Simulation summary

ring-C5 adsorbed on Ru(10-15), ring-C5: a ring of bare carbon atoms | optB88-vdW//rev-vdW-DF2 (remark: the same calculation in rev-vdW-DF2 missed its lab check) | formation energy (reference species: CH₄(g), H₂(g)) 8.73 eV
BOC(CH3)(CHC(CH3)(O)) adsorbed on Mo(110) | rev-vdW-DF2 (remark: this method missed its lab check; some starts fell apart, so it may be short-lived) | E_f (vs. BH₃(g), H₂O(g), CH₄(g), H₂(g)) 1.51 eV
one added water molecule (whole or as two hydroxyls) in amorphous InGaZnO4 of low density (4.75 g/cm³), at a site beside a void where it rests at charge 0 as two hydroxyls, with O bonded to Zn at 2.01 Å, In at 2.29 Å, In at 2.30 Å, and O bonded to Ga at 1.91 Å, In at 2.35 Å, Fermi level at the conduction band minimum, against water vapour | HISS (remark: a learned potential made the glass; not checked against measurements, and a related check on crystals missed; without dispersion; one site in one model) | E^f (q = 0) -1.23 eV
SiHOC(CF3)(CHC(CF3)(O)) adsorbed on Rh(211) | r2SCAN+rVV10//rev-vdW-DF2 (remark: the same calculation in rev-vdW-DF2 missed its lab check; some starts fell apart, so it may be short-lived; the slab's lower magnetic state isn't used) | E_f vs. H₂O(g), CH₄(g), SiH₄(g), HF(g) and H₂(g) 5.95 eV